{"formula": "(0001) surface of ruthenium with all fcc hollow sites occupied by hydrogen atoms", "case": "reaction MoF6 → MoF5* + F*, 1.01 nm² cell", "xc": "r²SCAN+rVV10", "remark": "the saddle may be that of another motion", "Mo-F distance at the transition state (a bond that the reaction breaks) [Å]": 3.79, "lower bound on the transition state's imaginary frequency [cm-1]": 20, "zero-point correction to the transition-state energy (relative to the separated reactants) [eV]": -0.03}